First-principles data

Calculations on C2 Nb1 Si1 in P3m1 with TPSS yield a DOS near EF (about ±0.4 eV) of 0.384 states/eV per atom.
With HSEsol, we obtain for Ta1 Te8 W3 in P-6m2 (remark: doubtful) a DOS near EF (about ±0.4 eV) of 0.183 states/eV per atom.
With HSE06, we obtain for Nb3 Sn1 Te6 in P6322 a DOS near EF (about ±0.4 eV) of 0.386 states/eV per atom.
With r2SCAN, we obtain for As2 Se3 Sn3 Te3 in C2/m (in the Sn3Sb2Se3Te3 lattice) a DOS near EF (about ±0.4 eV) of 0.371 states/eV per atom.
Calculations on CoPtSe4 in C2/m with r²SCAN+rVV10 yield a DOS near EF (about ±0.4 eV) of 0.353 states/eV per atom and an energy per atom referenced to the P2/m atomic arrangement of -0.428 meV atom⁻¹.
With MS-PBEl, we obtain for C4N5S3 in P-1 (at 4.5 GPa) a DOS near EF (about ±0.4 eV) of 0.145 states/eV per atom.
Calculations on GeSnC in Imma with PBEsol (remark: doubtful: the cells may differ in a second way, such as a distortion that only some of them made, so their differences needn't come from the stated change) yield a DOS near EF (about ±0.4 eV) of 0.272 states/eV per atom.
Calculations on La4Pd3Rh in P-1 (+2% biaxial strain in the (001) plane) with r2SCAN yield a DOS near EF (about ±0.4 eV) of 0.685 states/eV per atom, an energy difference ΔE with respect to the unstrained lattice of 4.937 meV atom⁻¹ and a mean in-plane stress σ∥ (positive = tensile) of 1.567 GPa.
Calculations on As1 Hf1 Sb1 Ti1 in P3m1 (P3m1-type order, 38% pairs of dissimilar atoms) with r2SCAN yield a DOS near EF (about ±0.4 eV) of 0.476 states/eV per atom and an energy per atom referenced to the P63mc atomic arrangement of -107.0 meV atom⁻¹.
Calculations on P3 S2 Se4 Zr6 in C2/m with rev-vdW-DF2 yield a DOS near EF (about ±0.4 eV) of 0.328 states/eV per atom.
With rev-vdW-DF2, we obtain for Sc3TeS2 in P-3m1 a DOS near EF (about ±0.4 eV) of 0.611 states/eV per atom.
With r2SCAN, we obtain for O9 Pb3 Ta1 Ti2 in P-3m1 a DOS near EF (about ±0.4 eV) of 0.248 states/eV per atom.
With HSE06, we obtain for Cu5 Ni4 Sn3 in P3m1 a DOS near EF (about ±0.4 eV) of 0.327 states/eV per atom.
With BEEF-vdW, we obtain for Magnéli phase Ti9O17 a DOS near EF (about ±0.4 eV) of 0.543 states/eV per atom.
With r²SCAN+D3(BJ), we obtain for TiSn2Pt2Se10 in C2/m (at 6 GPa) a DOS near EF (about ±0.4 eV) of 0.185 states/eV per atom.
Calculations on Al6 Co2 Ni1 Rh2 Ru1 in Pmm2 with PBEsol yield a DOS near EF (about ±0.4 eV) of 0.358 states/eV per atom.